Calculated properties

At the rev-vdW-DF2 level, adsorbed CHCHCHCHC on Si-terminated tetragonal MoSi₂(112) (remark: the surface itself rearranges) shows a shortest bond from adsorbate C to surface Si of 1.87 Å, a shortest bond from adsorbate C to surface Mo of 2.29 Å, a longest C-C bond length within the adsorbate of 1.55 Å and a longest C-H bond length within the adsorbate of 1.11 Å.
At the r²SCAN-D4//ωB97X-D3(BJ) level, the gas-phase dissociation RuH2 → RuH + H (remark: not checked against measurements) shows a bond dissociation energy at 0 K of 2.65 eV.
According to HSE06, Fe on Hf's site in monoclinic HfO2 [P21/c] (net spin 6 μB at charge +2 and 5 μB at charge +1) (remark: the same atoms are lower as another defect; the spin is unsure; the host also self-traps holes; from an extrapolated curve; such barriers missed their lab check, and real ones can be far lower) has a Marcus capture barrier (hole capture at charge +1) of 0.14 eV.
At the r²SCAN on r²SCAN+rVV10 geometries level, intact adsorbed MoO2Cl2 on hydroxylated monoclinic ZrO2(-111), with 4.5 bridging OH per nm² (coverage 0.75 per nm²) (remark: a bond of the surface opens) shows a shift of the vacuum level by the adsorbate (relative to the adsorbate-free surface) of 0.66 eV.
At the rev-vdW-DF2 level, *CH₂N → *HCN + *H on TaSi₂(101̄2) (Si-terminated) (remark: this method missed its lab check; the surface itself rearranges) shows an activation barrier from the adsorbed reactant of 1.49 eV.
At the ωB97X-D3(BJ) level, gaseous HfCp2(OH)⁻ (singlet, anion of: bis(cyclopentadienyl)(hydroxo)hafnium) (remark: more diffuse functions might bind the anion more; the ion is at best metastable) shows a shortest Hf-C distance (center to ligand) of 2.384 Å, a longest Hf-C distance (center to ligand) of 2.547 Å, a Hf-O distance of 2.061 Å, a Cp-Hf-Cp angle of 139 degrees, a smallest Cp-Hf-O angle of 109 degrees and a largest Cp-Hf-O angle of 112 degrees.
As measured, MoP (P-6m2) has a = 3.23, c = 3.207 Å (WC type, hexagonal). According to PBEsol, hexagonal MoP has a lattice constant a of 3.2068 Å and a lattice constant c of 3.1735 Å.
According to r2SCAN, an O atom (neighbours Ga at 1.87 Å (which has 5 O), Zn at 1.96 Å (4 O), In at 2.11 Å (5 O); H at 2.25 Å; 2.25 Å from the defect) at interstitial H (charge 0; as H on metal; nearest metals Zn at 1.9 Å, In at 2.2 Å, Ga at 2.2 Å, Ga at 3.1 Å and Ga at 3.3 Å) in amorphous 1:3:2 indium-gallium-zinc oxide (remark: a learned potential made the glass; the structure isn't a minimum in HSE06; this form is never the stable one in HSE06) has an isotropic ¹⁷O hyperfine coupling of -35.0 MHz, a principal ¹⁷O hyperfine value (smallest in size) of -5.0 MHz, a principal ¹⁷O hyperfine value (middle in size) of -6.0 MHz and a principal ¹⁷O hyperfine value (largest in size) of -95.0 MHz.
According to r2SCAN, an O atom (neighbours Ga at 1.83 Å (which has 4 O), In at 2.09 Å (5 O), In at 2.15 Å (5 O); 3.02 Å from the defect) at an O vacancy (charge 0; the missing O was bonded to 3 In and 1 Ga; nearest metals Ga at 1.5 Å, In at 1.8 Å, In at 2.4 Å, In at 3.3 Å and Ga at 3.3 Å) in a-InGaO (In:Ga = 3:1) (remark: such values missed their lab check; a learned potential made the glass) has a quadrupole coupling C_Q of ¹⁷O of 4.80 MHz and a field-gradient asymmetry η of 0.30.
According to harmonic transition-state theory on RPBE//rev-vdW-DF2, the reaction AlH2(CH2CHCH2)* → AlH(CH2CHCH2)* + H* on Al/Ir-terminated IrAl(110) has a log10 of the backward rate constant in s⁻¹ (300 °C, per site at unit coverages) of 13.1 and a log10 of the reaction probability per collision from the gas (300 °C) of 0.0.
At the transition-state theory on r²SCAN+rVV10 level, the reaction N-H* + HfCl4 → N-HfCl3* + HCl at a full inhibitor layer of HCOOH (bound by HCOOH + NH2* → CHO2* + NH3; 4.3 per nm²) on amorphous Si₃N₄ with 4.3 NH₂ and 4.3 NH per 100 Å² of surface (1.16 nm² cell, gas at 10 Pa) (remark: not checked against measurements; its edge-sharing tetrahedra may be unusually reactive; one patch of a glass that a learned potential made; the slab has a lower form; with estimated vibrations) shows a Arrhenius activation energy of the reaction from the adsorbed state (250 °C) of 1.88 eV, a log10 of the prefactor of the reaction from the adsorbed state in s⁻¹ (250 °C) of 13.1, a log10 of the rate constant of the reaction from the adsorbed state in s⁻¹ (250 °C) of -5.0 and a log10 of the reaction probability per collision (250 °C) of -6.2.
At the ωB97M-V/SMD//B3LYP-D4 with no outer waters level, aqueous [SnF(H2O)5]³⁺ (octahedral, singlet) shows a Wiberg bond order from Sn to F of 0.59, a lowest Wiberg bond order from Sn to water of 0.41 and a highest Wiberg bond order from Sn to water of 0.43.
According to ωB97M-V//ωB97X-D3(BJ), gaseous FeCl3⁻ (anion of: iron trichloride) has a ground-state spin multiplicity of 5.
At the HSE06 level, an O vacancy near the interface between amorphous Al₂O₃ and bixbyite In₂O₃(001), Al₂O₃ on top (2.5 Å into the bixbyite In2O3 from interface 2, total charge +1, reaction: H in the O vacancy → the vacancy + H on a nearby anion) (remark: one path at one site in one model; not checked against measurements) shows a forward barrier of 1.77 eV.
At the ωB97M(2)//PBE0-D3(BJ) level, the gas-phase reaction In(NEtMe)3 → In(NHMe)(NEtMe)2 + C2H4 (remark: not checked against measurements) shows an activation enthalpy at 298 K (one step) of 258.2 kJ/mol.
According to HSE06, the Rhᵢ defect in hexagonal GaN (net spin 0 μB at charge +3 and 1 μB at charge +2) (remark: such energies were too low in their lab check) has a vertical emission energy if radiative (electron capture at charge +3) of 1.41 eV, a vertical photoionization energy (electron release from charge +2) of 3.06 eV, a vertical emission energy if radiative (hole capture at charge +2) of 0.15 eV and a vertical photoionization energy (hole release from charge +3) of 1.80 eV.
According to PBE0-D3(BJ), gaseous Bi(SH)3 has a Bi-S distance (centre to ligand) of 2.518 Å, an intrinsic atomic orbital charge on the central Bi of 0.79 e and a Bader charge on the central Bi of 1.15 e.
At the TASK on r²SCAN+rVV10 geometries level, V-doped 2H-MoS₂ (P63/mmc, 12.5% of Mo sites substituted, 2.3×10²¹ cm⁻³) (bulk layered crystal, periodic array of neutral dopants, at the undoped r2SCAN+rVV10 lattice, no spin-orbit coupling) (remark: not checked against measurements) shows a mean energy of the V d level in the valence band (above the valence band edge) of -0.960 eV, a bottom of the V d level in the valence band (above the valence band edge) of -1.32 eV, a top of the V d level in the valence band (above the valence band edge) of -0.510 eV, a filling of the V d level in the valence band of 82 % and a share on V of the V d level in the valence band of 29 %.
At the PBE0-D3(BJ)//ωB97X-D3(BJ) level, the gas-phase ion-pair formation e⁻ + Ir(C5Me5) → Ir⁻ + C5Me5⁺ + e⁻ (remark: not checked against measurements; a ground state's spin is unsure) shows a thermochemical threshold energy at 0 K of 8.30 eV.
According to transition-state theory on r²SCAN+rVV10, the reaction Si-Si + NH3 → Si-NH2 + H-Si of one molecule with one Si-Si bond in amorphous Si₄₄O₆₆ (SiOₓ, x = 1.5) (at one 2.34 Å bond picked as typical, with the attacked Si bonded to 2 O and 2 Si, and the leaving Si to 4 Si at angles of 96°, 97° and 104° to the bond) (remark: not checked against measurements; the glass is a bond-switching model; other bonds change too; the highest of 2 saddles; no tunnelling or back reaction) has a log10 of the rate per bond in s⁻¹ (in equilibrium with the gas at 1 bar, 400 °C) of -15.2 and a log10 of the rate per bond in s⁻¹ (in equilibrium with the gas at 1 bar, 900 °C) of -6.7.
According to r²SCAN-D4//ωB97X-D3(BJ), the gas-phase dissociation SiF2(NH2)2 → SiF(NH2)2 + F (remark: not checked against measurements) has a bond dissociation energy at 0 K of 6.89 eV.
At the RPBE on r²SCAN geometries level, Cu migration by the vacancy mechanism in W [Im-3m] (on W's site, paired with a vacancy of W) (remark: not checked against measurements) shows a migration barrier (in all three dimensions) of 1.75 eV, a top of the highest hop in which the guest moves (above the lowest guest-vacancy pair) of 0.46 eV and a solute-vacancy binding energy (positive if they attract) of 0.24 eV.
At the PBEsol level, polar orthorhombic (Pca21) HfO₂ with Mg on 3.12% of the cation sites and compensating vacancies on 1.56% of the O sites ((001) film at +3% biaxial strain, one quasi-random Hf31MgO63 cell, lowest unconstrained path found for polarization reversal in 32 formula units) (remark: not checked against measurements; the path passes a structure below both polar states; its saddle is one of uniform reversal) shows a switching barrier of 8.3 meV per formula unit.
According to r²SCAN on r²SCAN+rVV10 geometries, a C atom (bonded to 3 H and O; one of 4 alike) of intact adsorbed Hf(OMe)4 on bare TiN(100) (coverage 0.86 per nm²) has a Bader charge of C (ground state) of 0.50 e, a Bader charge of C (with the core hole, counting its charge) of -0.63 e and an adsorbate's gain of Bader electrons with the core hole (which overstates the charge transfer) of 0.70.
At the r2SCAN level, Si_Al-O_N in 2H-AlN (charge 0) (remark: such values missed their lab check) shows an initial-state N 1s binding-energy shift from the perfect crystal (one atom 2.6 Å from the defect's centre) of 0.50 eV, an initial-state N 1s binding-energy shift from the perfect crystal (one atom 2.7 Å from the defect's centre) of 0.48 eV, an initial-state N 1s binding-energy shift from the perfect crystal (one atom 2.8 Å from the defect's centre) of 0.23 eV, an initial-state N 1s binding-energy shift from the perfect crystal (mean over 2 atoms 3.5 Å from the defect's centre) of -0.21 eV, an initial-state N 1s binding-energy shift from the perfect crystal (one atom 3.6 Å from the defect's centre) of -0.34 eV and an initial-state N 1s binding-energy shift from the perfect crystal (one atom 3.7 Å from the defect's centre) of -0.34 eV.
At the r2SCAN level, cubic diamond (C) shows a highest phonon frequency of 40.4 THz, a direction-averaged slow transverse sound speed of 12.1 km/s, a direction-averaged fast transverse sound speed of 12.7 km/s and a direction-averaged longitudinal sound speed of 18.3 km/s.
According to r2SCAN, a Ga atom (bonded to 5 O at 1.86 to 2.14 Å) in amorphous InGaZnO4 (defect-free, quenched sample 7) (remark: such values missed their lab check; a learned potential made the glass) has a quadrupole coupling C_Q of ⁷¹Ga of 19.4 MHz and a field-gradient asymmetry η of 0.14.
According to B3LYP-D4/C-PCM with no outer waters, aqueous-phase [B(C₆H₅O₂)(OH)₂] (trigonal planar, singlet, ligand bound by 1 phenolic O, protonated at phenolic O; ligand, in any protonation state: catecholate) has a bond length from B to the ligand's phenolic O of 1.379 Å and a bond length from B to hydroxide of 1.367 Å.
At the one-shot HSE06 on r²SCAN+rVV10 orbitals and geometries level, a vacuum-separated ZrO₂ (100) slab containing 6 cation planes and constructed from the non-centrosymmetric orthorhombic structure (space group Pca2_1) (polar axis c, 1×2 cell, bare, doped with 1 Ti for Zr per 51 Å² cell, dopants in the second cation layer) (remark: not checked against measurements; the doped film is only metastable; the k-mesh can miss a band edge) shows an ionisation energy (face near the dopants) of 8.33 eV, an ionisation energy (far face) of 8.34 eV, an electron affinity (face near the dopants) of 3.21 eV, an electron affinity (far face) of 3.23 eV and a computed band gap (counting any surface states) of 5.12 eV.
At the LAK on r²SCAN geometries level, an In atom (bonded to 5 O at 2.06 to 2.22 Å) in amorphous 5:1:6 indium-gallium-zinc oxide (defect-free, quenched sample 1) (remark: such values missed their lab check, which had only other elements; a learned potential made the glass) shows a quadrupole coupling C_Q of ¹¹⁵In of -236 MHz.
At the DD-PBE0 on HSE06 geometries level, the Va_O defect in rutile (TiO₂) (charge +1, spin 1/2, about Cs symmetry, nucleus: O with 3 Ti at 1.87 to 1.99 Å, 1.99 Å from the atom with the most spin) (remark: the defect's images may have set the spin's place; its structure isn't quite that of the measured centre; the sign means little, as η is near 1) shows a quadrupole coupling eQVzz/h of ¹⁷O of 1.05 MHz.
At the ωB97X-D3(BJ) level, the gas-phase reaction between GeCl₄ and atomic H yielding GeCl₃ and HCl by abstraction shows a H-Cl distance (new bond in the second product) of 1.28 Å and a H-Cl Mayer bond order (new bond in the second product) of 0.99.